| formula | symmetry | functional | result |
|---|---|---|---|
| C24H30Ho2O18P6 | #2 | r²SCAN+rVV10 | electron density of states mass 4.1 m_e; effective density of conduction states at 300 K 2.1e+20 per cm³; distance to the next conduction band 0.05 eV; hole mass 5.4 m_e; hole density of states mass 5.0 m_e; effective density of valence states at 300 K 2.8e+20 per cm³ |
| C20H16Br2CuN8S2 | #2 | r²SCAN+rVV10 | mean spins with what they induce (Cu) 1 μB |
| Ta5Nb4Fe | #123 | r²SCAN | shear modulus 50.1 GPa; Young's modulus 138 GPa; Poisson ratio 0.38; density 12.8 g/cm³; hydrostatic bulk modulus 187 GPa; universal anisotropy index 0.04 |
| Cu2Se | #96 | r²SCAN | mean Bader charge (Cu) 0.32 e; mean Bader charge (Se) -0.65 e |